First-principles data

formula & system & functional & remark & isotropic hyperfine parameter A$_{iso}$ of ¹⁴N [MHz] & ¹⁴N anisotropic hyperfine constant b (A∥ = a + 2b) [MHz] & C$_{Q}$(¹⁴N) [MHz] & EFG asymmetry (V$_{xx}$ − V$_{yy}$)/V$_{zz}$ & atomic spin population (Voronoi partitioning) [electrons] & PAW-sphere s spin population of the atom [electrons] \\
\hline
β-Si$_{3}$N$_{4}$ & B–vacancy complex ($\mathrm{B_{Si}}$–$\mathrm{V_{N}}$), charge +1, spin 1/2, on the N site with 3 Si at a mean 1.73 Å, about Cs symmetry, nucleus: N with 3 Si at 1.70 to 1.76 Å, 1.7 Å from the atom with the most spin, mean of 2 alike & HSE06 & this charge is never the stable one & 6.57 & 1.46 & -2.30 & 0.29 & 0.026 & 0.002 \\